PET-OMat-S (machine-learned potential) gives Hf2N2Se (Immm) a volume of 17.7 Å³/atom.
HSE06 gives W$_4$Nb$_3$Mo (Cm, monoclinic) ((001) biaxial strain, ε = -0.75%) a volume of 16.3 Å³/atom.
PET-OMat-S (machine-learned potential) gives Mn2NiSn (F-43m) (remark: not the ground state) a volume of 14.0 Å³/atom.
r2SCAN predicts that TiRh$_4$ (I4/mmm, tetragonal) has a density of states within about 0.2 eV of the Fermi level of 1.161 states/eV per atom.